Re₂SSe₂Te (space group P1̄, no. 2), sheet, 2 layers by GW (G0W0@r2SCAN) -> computed minimum vertical band gap 2.023 eV
BKS₂(112̄0) slab (space group R3̄c, no. 167), 7.8 Å film by HSE06 -> computed minimum vertical band gap 3.924 eV
AgC₂Li(112̄0) slab (space group P6̄m2, no. 187), 7.5 Å film by HISS -> computed minimum vertical band gap 2.614 eV
S₂Se₄Zr₃ (space group C2/m, no. 12), sheet, 3 layers by vdW-DF -> computed minimum vertical band gap 0.760 eV